With HISS, we obtain for interstitial H atom in the vicinity of the a-Al<sub>2</sub>O<sub>3</sub>/a-InGa<sub>3</sub>Zn<sub>2</sub>O<sub>8</sub> interface (z = 1.9 Å into a-Al<sub>2</sub>O<sub>3</sub> (z = 0 at interface 1), nearest bonded atoms 1 O at q = +1 and 1 Ga at q = -1) (remark: one site in one model; one charge is only metastable; the H stays a proton, with its electrons on the stack's own atoms; the same calculation in HSE06 missed its lab check) a transition level above valence band of amorphous InGa3Zn2O8 (+1/0) of 4.52 eV.

Calculations on O-deficient site (V_O) with 2 H added, close to the a-HfO<sub>2</sub>/a-InGa<sub>3</sub>Zn<sub>2</sub>O<sub>8</sub> interface (in the amorphous HfO<sub>2</sub>, 0.1 Å away from interface 2) with r2SCAN meta-GGA (remark: one site in one model; one charge is only metastable; the passivant doesn't stay bonded at the defect; includes a wider rearrangement of the stack; the same calculation in HSE06 missed its lab check) yield a transition level above valence band of amorphous InGa3Zn2O8 (+4/+3) of 3.42 eV.